DFT results

We ran r²SCAN on HSE06 geometries on Ag substituting for Hf in baddeleyite-type hafnium oxide (charge +2, spin 1/2, about C1 symmetry, nucleus: O with 1 Ag at 2.07 Å and 3 Hf at 2.17 to 2.36 Å, 2.71 Å from the atom with the most spin) and found that its ¹⁷O nuclear quadrupole coupling e²Qq/h is -7.17 MHz and its Voronoi atomic spin population ρ is 0.029 electrons. We ran r²SCAN on HSE06 geometries on the Ga-F pair (Ga_Hf–F_O) in ordered Hf0.5Zr0.5O2 in Pc, No. 7 (polar orthorhombic phase, Hf and Zr in alternate (001) planes, charge -1, spin 1/2, on the O site with 2 Hf and 1 Zr at a mean 2.11 Å, about C1 symmetry, nucleus: O with 2 Zr at 2.07 to 2.14 Å and 1 Hf at 2.10 Å, 2.77 Å from the atom with the most spin) (remark: this charge is never the stable one) and found that its ¹⁷O nuclear quadrupole coupling e²Qq/h is 1.17 MHz and its Voronoi atomic spin population ρ is 0.049 electrons. When the Zn-Mg pair (Zn_Al–Mg_Al) in sapphire (alumina) (charge 0, spin 1, about C1 symmetry, nucleus: O with 3 Al at 1.87 to 2.00 Å and 1 Zn at 2.05 Å, 2.63 Å from the atom with the most spin) is calculated with DD-PBE0 on HSE06 geometries (remark: the sign means little, as η is near 1), the ¹⁷O nuclear quadrupole coupling e²Qq/h is -2.79 MHz. We ran r²SCAN on HSE06 geometries on Zr on Si's site next to interstitial Cu in alpha-quartz SiO2 in P3221 (charge 0, spin 1/2, about C1 symmetry, nucleus: O with 2 Si at 1.63 to 1.64 Å and 1 Cu at 2.13 Å, 2.13 Å from the atom with the most spin) (remark: this charge is never the stable one) and found that its ¹⁷O nuclear quadrupole coupling e²Qq/h is -4.90 MHz and its Voronoi atomic spin population ρ is 0.021 electrons.